Simulation summary

At the r2SCAN+rVV10 shifted to the HSE06 gap level, C₁₀H₉BrCuNS (P-1) shows a n(589 nm) at 17° from the a axis of 1.69, a RI at 589 nm (41° from the c axis) of 1.97 and an index of refraction at 45° to the b-axis for a wavelength of 589 nm of 2.18.

At the r2SCAN+rVV10 shifted to the HSE06 gap level, CdCuBr₄ (P2₁/c) shows a b-axis refractive index at 589 nm of 2.46, a 589 nm index of refraction with vibration direction nearly normal to (001) of 2.52 and a n(589 nm) at 4° from the a axis of 2.64.

At the r2SCAN+rVV10 shifted to the HSE06 gap level, HfRa₂Se₂S₂ (I4/mmm) shows a real part of the refractive index at 589 nm with the electric field perpendicular to c of 2.81 and a refractive index along the c axis at 589 nm of 2.80.

At the r2SCAN shifted to the HSE06 gap level, In₂Sr₃O₆ (I4/mmm) shows a real part of the refractive index at 589 nm with the electric field perpendicular to c of 1.99 and a refractive index along the c axis at 589 nm of 1.94.

According to r2SCAN+rVV10 shifted to the HSE06 gap, LaTeBr (Pnma) has a n (E ∥ a, λ = 589 nm) of 3.21, a b-axis refractive index at 589 nm of 3.22 and a refractive index along the c axis at 589 nm of 3.00.

According to r2SCAN+rVV10 shifted to the HSE06 gap, Rb₂PtSe₂O₆ (C2/m) has a RI at 589 nm (47° from the c axis) of 1.82, a n(589 nm) at 11° from the a axis of 1.87 and a b-axis refractive index at 589 nm of 2.03.

According to r2SCAN+rVV10 shifted to the HSE06 gap, C₁₀H₁₄Cl₂N₁₀O (P2/c) has a n(589 nm) at 18° from the a axis of 1.71, a b-axis refractive index at 589 nm of 1.77 and a RI at 589 nm (40° from the c axis) of 2.03.

At the r2SCAN+rVV10 shifted to the HSE06 gap level, UAs₂O₆ (C2/m) shows a RI at 589 nm (26° from the c axis) of 2.05, a n(589 nm) at 39° from the a axis of 2.22 and a b-axis refractive index at 589 nm of 2.28.

According to r2SCAN shifted to the HSE06 gap, Mg₃SrGeN₄ (Cm) has a n(589 nm) at 22° from the a axis of 2.30, a b-axis refractive index at 589 nm of 2.32 and a RI at 589 nm (23° from the c axis) of 2.34.

At the r2SCAN shifted to the HSE06 gap level, PuCa₃Li₂O₆ (C2/m) shows a b-axis refractive index at 589 nm of 1.84, a n(589 nm) at 4° from the a axis of 1.86 and a 589 nm index of refraction with vibration direction nearly normal to (001) of 1.91.

According to r2SCAN shifted to the HSE06 gap, IrPdF₆ (R-3) has a real part of the refractive index at 589 nm with the electric field perpendicular to c of 2.37 and a refractive index along the c axis at 589 nm of 2.55.

According to r2SCAN shifted to the HSE06 gap, Sr₆CoC₂N₇ (P2₁2₁2) has a n (E ∥ a, λ = 589 nm) of 2.36, a b-axis refractive index at 589 nm of 2.17 and a refractive index along the c axis at 589 nm of 2.41.